DFT results

Compound & Space group & expt. & Functional & Remark & Electron effective mass [m₀] \\
\hline
O$_{2}$Si & No. 46 & O2Si (amorphous): electron mass = 0.5 m_e (film, tunnelling effective mass, thermally grown thin oxide, Fowler-Nordheim tunnelling) & revPBE+D3 & doubtful: it relaxed to a cell whose proportions differ from the given one's by over 8% & 1.19 \\